CaHgO2 (space group R-3m) (start: r²SCAN, carriers: electrons) was studied in G0W0 from r2SCAN, where its electron mass by G0W0, in the lightest direction equals 0.47 mₑ, its electron mass by G0W0, in the heaviest direction equals 2.55 mₑ, its assured density-of-states mass of the electrons by G0W0 equals 2.41 mₑ, its complexity factor of the electrons by G0W0 equals 7.2 and its assured complexity factor of the electrons by G0W0 equals 7.2.
BaZrN2 (barium zirconium nitride) (space group P4/nmm) (start: r²SCAN, carriers: electrons) was studied in G0W0 from r2SCAN, where its electron mass by G0W0, in the lightest direction equals 0.22 mₑ, its assured density-of-states mass of the electrons by G0W0 equals 0.59 mₑ, its complexity factor of the electrons by G0W0 equals 2.8 and its assured complexity factor of the electrons by G0W0 equals 2.3.
Within G0W0 from r2SCAN, ThGeO4 (space group I41/amd) (start: r²SCAN, carriers: electrons) is found to have an electron mass by G0W0, in the lightest direction of 0.26 mₑ, an electron mass by G0W0, in the heaviest direction of 0.35 mₑ, an assured density-of-states mass of the electrons by G0W0 of 0.31 mₑ, a complexity factor of the electrons by G0W0 of 1 and an assured complexity factor of the electrons by G0W0 of 1.
Within G0W0 from HSE06, Ag2ZnSnTe4 (space group I-4) (start: HSE06, carriers: electrons) is found to have an electron mass by G0W0, in the lightest direction of 0.10 mₑ, an electron mass by G0W0, in the heaviest direction of 0.11 mₑ, an assured density-of-states mass of the electrons by G0W0 of 0.10 mₑ, a complexity factor of the electrons by G0W0 of 0.9 and an assured complexity factor of the electrons by G0W0 of 0.9.